First-principles data

According to harmonic transition-state theory on r2SCAN+rVV10//rev-vdW-DF2, *CH3I → *CH3 + *I on the Co/Si-terminated CoSi(100) facet (remark: the same calculation in rev-vdW-DF2 missed its lab check on barriers; the slab's lower magnetic state isn't used) has a decadic logarithm of the forward rate coefficient in s⁻¹ at 200 °C of 6.6, a decadic logarithm of the forward rate coefficient in s⁻¹ at 300 °C of 7.6, a decadic logarithm of the forward rate coefficient in s⁻¹ at 400 °C of 8.3, a log10 of the reverse rate coefficient in s⁻¹ per surface site at 300 °C, for unit coverages of the reacting species of -2.4 and a log10 of the reaction probability per gas-surface collision at 300 °C of 0.0.

At the DFT-r2SCAN level, Zr on Ge's site in zinc-blende GeSi (F-43m) (ordered model, neutral, Zr relaxed off the site) shows an on-site IFC of Zr (softest axis) of 5.7 eV/Å², an intermediate principal on-site spring constant k_mid of zirconium of 16.1 eV/Å² and a Zr self-force constant along the stiffest principal axis of 16.1 eV/Å².